DFT results

r2SCAN+rVV10 predicts that orthorhombic La6SnAs4 (Cmcm) has a first-neighbor distance r(La–As) of 2.98 Å and a first-neighbor distance r(La–Sn) of 3.24 Å.
DFT (r2SCAN) gives BaMgInGe2 (I-4m2) an elastic constant C11 of 97.0 GPa, an elastic constant C12 of 21.0 GPa, an elastic constant C13 of 33.1 GPa, an elastic constant C33 of 66.3 GPa, an elastic constant C44 of 22.1 GPa and an elastic constant C66 of 32.4 GPa.